Computed values

crystal; case; functional; remark; result
α-cristobalite SiO2(101) with 4.9 single silanols per nm²; "C atom (in C3H9AlNO; bonded to 3 H and C; one of 2 alike) of the adsorbed product of the step O-AlMe(OiPr)* + NH3 → O-Al(NH2)(OiPr)* + CH4 (earlier: AlMe2(OiPr) monomer binds at O-H and loses Me as CH4), coverage 0.61 per nm²"; r2SCAN on r2SCAN+rVV10 geometries; the product may have lower forms; "Bader charge on C in the ground state 0.05 e; net Bader charge of the core-ionized carbon atom, core-hole charge included -1.09 e; adsorbate's uptake of Bader electrons in response to core ionisation (overstates the charge transfer) 0.06; spread of the C 1s initial-state shifts across like atoms (highest minus lowest) 0.33 eV"
bare Ru(0001); "C atom (in C12H13Ru; bonded to 2 H and 2 C; one of 2 alike) of reacted (benzene)(1,3-cyclohexadiene)ruthenium (split into C12H13Ru (on Ru) and H (on Ru)), coverage 0.99 per nm²"; r2SCAN on r2SCAN+rVV10 geometries; "other products may be lower; the hole is probably overscreened in this small cell; a charge-transfer final state, so the main line may lie higher"; "net Bader charge of the core-ionized carbon atom, core-hole charge included -1.05 e; adsorbate's uptake of Bader electrons in response to core ionisation (overstates the charge transfer) 0.73"
amorphous HfO2 surface with OH at an areal density of 6.7 nm⁻²; "C atom (in C8H25HfN4; bonded to 3 H and N; one of 8 alike) of reacted Hf(NMe2)4 (turned into C8H25HfN4 (with H from the slab, on Hf and O)), adsorption density 0.84 nm⁻²"; r2SCAN on r2SCAN+rVV10 geometries; "one small patch, and a learned potential made the glass; other products may be lower"; "Bader charge on C in the ground state 0.40 e; net Bader charge of the core-ionized carbon atom, core-hole charge included -0.74 e; adsorbate's uptake of Bader electrons in response to core ionisation (overstates the charge transfer) 0.12; spread of the C 1s initial-state shifts across like atoms (highest minus lowest) 0.63 eV"
bare Mo(110) slab; "C atom (bonded to H, 2 C and Hf; one of 5 alike) of intact adsorbed HfCp(NMe2)3, adsorption density 0.89 nm⁻²"; r2SCAN on r2SCAN+rVV10 geometries; "the hole is probably overscreened in this small cell; a charge-transfer final state, so the main line may lie higher"; "net Bader charge of the core-ionized carbon atom, core-hole charge included -1.29 e; adsorbate's uptake of Bader electrons in response to core ionisation (overstates the charge transfer) 0.83"
hydroxylated alpha-phase Al2O3 (0001) with 15.3 × 10¹⁴ bridging OH groups per cm²; "C atom (in C2H6AlO; bonded to 3 H and C) of the adsorbed product of the step O-AlEt2* + H2O → O-AlEt(OH)* + C2H6 (earlier: AlEt3 monomer binds at O-H and loses Et as C2H6), adsorption density 0.73 nm⁻²"; r2SCAN on r2SCAN+rVV10 geometries; the product may have lower forms; "Bader charge on C in the ground state 0.04 e; net Bader charge of the core-ionized carbon atom, core-hole charge included -1.08 e; adsorbate's uptake of Bader electrons in response to core ionisation (overstates the charge transfer) 0.08"